Computed values

Compound; Case; Theory; Remark; Result
TiN(111) with a complete NH monolayer at the would-be N positions; "C atom (bonded to 3 H and Al; one of 2 alike) of intact adsorbed AlMe2(OiPr), coverage 1.08 per nm²"; PBEsol ΔSCF on r²SCAN+rVV10 geometries; "not checked against measurements; an idealized termination; the hole is probably overscreened in this small cell"; C 1s CLS (reference: C bonded to 3 H and Al in gas-phase Al(CH3)2(OiPr), work function φ of the adsorbate-free surface added) -3.17 eV
lone niobium atom on a free-standing one-layer 1T-TiS2 membrane with one missing S atom in the top face; -; r²SCAN+rVV10; "not checked against measurements; a trap on the path costs more to leave; assumes that the spin changes freely"; "permeation barrier through the sheet from the upper side, relative to the adsorption site where the atom lands 0.63 eV; through-layer migration barrier for an atom landing on the lower face, relative to its landing site 1.25 eV"
P solute at the Σ9(114)[1-10] STGB in fcc Cu; one solute atom per 1.08 nm²; DFT-PBEsol; "only its sign in r2SCAN was checked against measurements; the fracture surfaces are metastable"; Δ(2γ_int) per solute atom in the Rice-Wang model, solute at its most stable site on either fracture surface (negative = embrittling) -0.66 eV
Sr5Ti4O13:Sn (Ruddlesden-Popper structure, 2 Sn in place of Ti per 2 f.u.); lowest arrangement found, stress-free, space group Cc, the ideal Ruddlesden-Popper cell's axes a ≤ b, single domain at 0 K and fixed strain; DFT (LDA); "the same calculation in r2SCAN+rVV10 missed its lab check; functionals disagree over twofold along one direction; functionals disagree on whether it's polar; the cell is polar, so this may be a frozen ferroelectric's response"; "isotropic average of the static dielectric tensor 108; static dielectric constant along a 149; static relative permittivity along the b axis 149; static dielectric tensor component εcc 26.2"